Relaxed structures from a DFT study of these cases:
- a regular Si-Si bond with added 2 H near the interface of SiO2 on relaxed Si0.5Ge0.5(001)
- a regular Si-Si bond near the interface of SiO2 on relaxed Si0.5Ge0.5(001)

They can include metastable forms and reference structures, such as a clean host or a free molecule. Learned potentials proposed many of the starting structures, and made any amorphous part.

A periodic cell (Ge47H6O72Si89, charge +1, net moment 1 μB), relaxed in HSE06:
214
Lattice="11.1006 0 0 0 11.1006 0 0.0499 0.6202 30.3851" pbc="T T T"
O 10.386 5.613 0.112
O 10.922 0.399 0.302
O 3.467 11.022 0.44
Ge 6.604 1.146 0.517
Ge 1.639 7.32 0.454
O 5.257 9.221 0.515
Si 0.918 1.495 0.843
Si 9.921 10.285 0.785
Si 9.507 4.483 0.888
Si 4.64 4.816 0.908
Si 6.388 6.395 0.953
Si 2.66 0.333 1.846
Ge 5.607 2.896 1.944
Si 2.73 5.764 1.933
Si 5.677 8.376 1.861
Ge 0.073 8.577 1.921
Si 8.195 0.145 2.029
Ge 10.917 3.064 2.132
Si 8.136 5.666 2.267
Ge 4.067 1.602 3.319
Ge 4.09 7.219 3.31
Ge 9.665 7.195 3.333
Si 6.927 9.777 3.346
Si 1.48 9.911 3.317
Si 1.382 4.387 3.36
Ge 9.525 1.58 3.458
Si 6.888 4.205 3.543
Ge 5.481 0.11 4.679
Ge 11.079 0.145 4.697
Si 2.738 3.011 4.739
Ge 5.448 5.706 4.739
Ge 11.055 5.742 4.737
Si 8.321 8.538 4.778
Si 2.744 8.567 4.772
Si 8.261 2.936 4.927
Ge 1.381 1.573 6.109
Ge 1.371 7.143 6.14
Ge 6.941 7.092 6.117
Si 4.105 9.901 6.144
Si 9.678 9.902 6.141
Ge 6.876 1.487 6.181
Si 4.068 4.358 6.158
Si 9.671 4.358 6.167
Si 2.742 0.159 7.514
Ge 5.495 2.977 7.53
Ge 11.091 2.987 7.525
Si 2.714 5.714 7.527
Si 8.292 5.699 7.531
Ge 5.536 8.54 7.505
Ge 11.07 8.548 7.549
Si 8.302 11.226 7.534
Ge 4.087 1.566 8.926
Ge 9.667 1.558 8.901
Si 1.386 4.346 8.921
Si 6.942 4.328 8.911
Ge 4.106 7.122 8.888
Ge 9.642 7.117 8.922
Si 1.401 9.902 8.925
Si 6.944 9.885 8.914
Si 2.751 2.998 10.3
Si 8.319 2.971 10.283
Ge 5.518 5.702 10.277
Ge 11.061 5.685 10.3
Si 2.764 8.527 10.295
Si 8.276 8.531 10.296
Ge 5.545 11.263 10.3
Ge 11.094 11.263 10.315
Ge 1.415 1.603 11.712
Ge 6.973 1.589 11.703
Si 4.115 4.349 11.677
Si 9.661 4.312 11.69
Ge 1.404 7.083 11.677
Ge 6.921 7.116 11.686
Si 4.137 9.886 11.668
Si 9.648 9.884 11.651
Si 8.282 5.676 13.031
Ge 11.039 8.493 13.001
Si 2.819 11.272 13.037
Ge 11.1 3.015 13.122
Ge 5.571 3.06 13.069
Si 2.748 5.655 13.091
Ge 5.503 8.518 13.095
Si 8.34 11.249 13.065
Si 1.37 9.894 14.273
Ge 4.231 1.587 14.433
Ge 9.675 7.007 14.412
Si 6.999 9.854 14.419
Ge 9.679 1.582 14.48
Si 6.919 4.456 14.518
Ge 4.052 7.095 14.485
Si 1.429 4.328 14.569
Si 2.599 8.533 15.728
Si 8.305 3.045 15.809
Si 8.356 8.469 15.766
Ge 0.066 11.227 15.774
Ge 5.692 11.253 15.819
Si 2.8 2.876 15.898
Ge 0.028 5.749 15.956
Ge 5.509 5.847 15.975
Si 10.171 9.408 16.932
Ge 3.726 10.263 16.872
Si 1.993 0.861 16.98
Si 0.809 7.761 17.079
Si 7.128 1.568 17.159
Si 4.217 4.254 17.238
Ge 9.821 4.156 17.325
Si 6.957 7.319 17.293
H 10.818 3.082 17.786
O 8.361 0.929 18.067
O 7.676 6.211 18.231
H 3.921 9.868 18.332
Si 5.481 2.629 18.405
O 3.304 5.065 18.38
O 6.386 8.444 18.357
O 9.765 9.826 18.477
O 1.812 0.773 18.642
O 1.033 7.654 18.724
O 4.319 1.54 18.805
Si 8.818 5.448 19.075
Si 8.907 10.996 19.18
O 0.907 5.189 19.527
Si 2.894 1.549 19.563
Si 2.39 4.588 19.628
O 2.26 3.01 19.67
O 9.851 6.568 19.653
O 6.111 3.132 19.811
Si 0.353 6.678 19.818
Si 6.563 9.102 19.825
O 7.584 10.346 19.853
O 9.871 0.64 20.268
O 8.104 4.74 20.355
O 5.117 9.615 20.371
Si 6.666 4.202 20.861
O 7.106 8.014 20.916
O 3.174 1.007 21.044
O 5.584 5.395 20.972
O 2.994 5.029 21.05
O 3.924 7.433 21.195
O 0.746 7.14 21.314
Si 4.205 5.903 21.614
Si 4.35 8.926 21.625
Si 10.431 11.363 21.742
O 9.979 9.833 21.966
O 0.923 11.415 22.044
O 3.053 9.745 22.099
Si 2.52 11.271 22.243
O 6.818 3.445 22.271
Si 6.882 8.014 22.519
O 9.709 1.204 22.825
O 5.464 8.764 22.816
Si 0.582 6.87 22.889
O 6.882 6.503 23.078
O 11.079 5.407 23.207
O 4.187 5.745 23.229
O 8.047 8.753 23.322
Si 9.607 9.089 23.336
O 10.604 7.864 23.526
O 3.043 0.696 23.686
O 1.972 7.055 23.691
Si 6.527 3.046 23.797
O 5.117 2.293 23.982
O 9.721 3.449 24.058
Si 9.224 1.944 24.159
O 7.619 1.961 24.272
Si 10.143 4.931 24.429
Si 3.226 6.332 24.387
Si 7.226 5.91 24.54
O 9.805 10.008 24.613
O 6.608 4.417 24.677
O 8.831 5.844 24.678
Si 4.002 1.431 24.756
O 2.761 5.115 25.341
O 4.023 7.395 25.308
O 9.8 1.288 25.524
O 3.093 2.511 25.553
O 6.604 6.925 25.659
O 11.005 4.934 25.797
Si 10.238 10.878 25.85
O 4.643 11.532 25.876
O 0.741 10.804 26.062
Si 3.215 3.916 26.293
Si 5.27 7.584 26.315
O 5.364 9.139 26.747
O 4.692 4.208 26.901
Si 4.525 10.486 27.119
O 9.543 10.267 27.184
O 2.957 10.103 27.288
Si 10.669 4.78 27.354
Si 1.557 10.86 27.451
O 9.085 5.006 27.554
O 2.366 3.853 27.669
O 5.008 6.719 27.684
O 1.747 1.297 27.872
O 10.997 3.281 27.897
Si 5.196 5.178 28.063
O 0.445 5.886 28.17
Si 1.362 2.773 28.339
O 6.627 4.652 28.492
Si 10.206 9.697 28.535
O 10.218 8.072 28.627
O 0.67 10.122 28.587
O 4.98 11.1 28.567
Si 8.097 5.225 28.799
H 8.613 7.398 28.879
O 7.856 6.811 29.032
Si 0.153 6.984 29.331
H 3.38 4.607 29.353
O 4.264 4.992 29.5
H 7.364 2.3 29.666
O 9.368 10.275 29.777
O 1.597 2.907 29.923
O 8.665 4.409 30.077
Si 4.981 11.265 30.205
H 2.771 8.878 30.309
